Simulation summary

When the (001) surface of Co3Ni2Pt4 (space group C2/m) (slab: large) is calculated with r2SCAN meta-GGA, the adsorption energy of O by r2SCAN is 1.73 eV.

When the (110) Ag2PtS surface (space group Cmcm) (slab: large) is calculated with r2SCAN meta-GGA, the adsorption energy of O by r2SCAN is 1.71 eV, the adsorption energy of OOH by r2SCAN is 3.56 eV and the adsorption energy of O less that of OOH by r2SCAN is -1.84 eV.

When the (010) surface of ScTa2C3 (space group Immm) (slab: large) is calculated with r2SCAN meta-GGA, the adsorption energy of O by r2SCAN is -0.18 eV, the adsorption energy of OH by r2SCAN is -0.53 eV and the adsorption energy of O less that of OH by r2SCAN is 0.35 eV.

When the (010) SnAu4Pd5 surface (space group Cmmm) (slab: large) is calculated with r2SCAN meta-GGA, the adsorption energy of O by r2SCAN is 2.77 eV, the adsorption energy of OOH by r2SCAN is 4.35 eV and the adsorption energy of O less that of OOH by r2SCAN is -1.58 eV.

When the (001) Hg2Sc5B8 surface (space group Immm) is calculated with r2SCAN meta-GGA, the adsorption energy of O by r2SCAN is -0.57 eV.

We ran r2SCAN meta-GGA on the (201) surface of Fe2CoB2 (space group P4/mbm) and found that its adsorption energy of O by r2SCAN is -0.92 eV.

We ran r2SCAN meta-GGA on the (10-10) surface of Mo9Se11 (space group P63/m) and found that its adsorption energy of O by r2SCAN is 0.35 eV, its adsorption energy of C by r2SCAN is 3.04 eV and its adsorption energy of C less that of O by r2SCAN is 2.69 eV.

We ran r2SCAN meta-GGA on IrNiSi (space group F-43m) (remark: −0.22 eV on another face) and found that its adsorption energy of O by r2SCAN is 0.45 eV.

We ran r2SCAN meta-GGA on the (001) Hg7Pd3 surface (space group P2_1/m) (slab: large) and found that its adsorption energy of O by r2SCAN is 1.83 eV, its adsorption energy of OOH by r2SCAN is 3.78 eV and its adsorption energy of O less that of OOH by r2SCAN is -1.95 eV.

We ran r2SCAN meta-GGA on the (10-12) MnGe surface (space group P6_3/mmc) (slab: large) and found that its adsorption energy of O by r2SCAN is -0.16 eV.

We ran r2SCAN meta-GGA on the (0001) Ag6V2C surface (space group R-3m) and found that its adsorption energy of O by r2SCAN is 1.92 eV.

We ran r2SCAN meta-GGA on the (110) surface of Heusler Co2FeSn (space group Fm-3m) and found that its adsorption energy of O by r2SCAN is -0.45 eV.

We ran r2SCAN meta-GGA on the (019) Pt5NiCo3 surface (space group Imm2) and found that its adsorption energy of O by r2SCAN is 0.08 eV.

We ran r2SCAN meta-GGA on the (001) Hg2Rh4Mg5 surface (space group I4/mmm) and found that its adsorption energy of O by r2SCAN is 1.28 eV.

When the (10-10) Hg3Ni surface (space group P-3m1) (slab: large) is calculated with r2SCAN meta-GGA, the adsorption energy of O by r2SCAN is 1.49 eV.

When the (0001) Pt2Ni3Co surface (space group P-3m1) (slab: large) is calculated with r2SCAN meta-GGA, the adsorption energy of O by r2SCAN is -0.47 eV.

We ran r2SCAN meta-GGA on the (0001) surface of CoPt (space group P63/mmc) (slab: large) and found that its adsorption energy of O by r2SCAN is 1.41 eV.

We ran r2SCAN meta-GGA on the (001) surface of Ti3BeGe4Sb2 (space group P4/nmm) (slab: large) and found that its adsorption energy of O by r2SCAN is -0.27 eV.

We ran r2SCAN meta-GGA on the (011) orthorhombic Fe3B surface (space group Pnma) (slab: large) and found that its adsorption energy of O by r2SCAN is -0.88 eV.

When the (0001) Pd2BiTe2 surface (space group P6_3/mmc) is calculated with r2SCAN meta-GGA, the adsorption energy of O by r2SCAN is 2.15 eV, the adsorption energy of OH by r2SCAN is 1.14 eV and the adsorption energy of O less that of OH by r2SCAN is 1.01 eV.

We ran r2SCAN meta-GGA on the (101) Cu4BiAg2O8 surface (space group I4/mmm) (slab: large) and found that its adsorption energy of O by r2SCAN is 3.12 eV, its adsorption energy of OOH by r2SCAN is 3.89 eV and its adsorption energy of O less that of OOH by r2SCAN is -0.77 eV.

When the (111) Zn3Co2 surface (space group P4_132) (slab: large) is calculated with r2SCAN meta-GGA, the adsorption energy of O by r2SCAN is -0.61 eV.

We ran r2SCAN meta-GGA on the (001) Pt2IrNi3 surface (space group C2/m) (slab: large) and found that its adsorption energy of O by r2SCAN is 0.87 eV.

We ran r2SCAN meta-GGA on the (001) surface of TiPd4Zn3 (space group P21) (slab: large) and found that its adsorption energy of O by r2SCAN is 0.03 eV, its adsorption energy of CO by r2SCAN is -1.08 eV and its adsorption energy of O less that of CO by r2SCAN is 1.12 eV.

When the (11-2) In2Tl2PtPd3Ba2 surface (space group Pm) is calculated with r2SCAN meta-GGA, the adsorption energy of O by r2SCAN is 0.10 eV, the adsorption energy of CO by r2SCAN is -1.45 eV and the adsorption energy of O less that of CO by r2SCAN is 1.55 eV.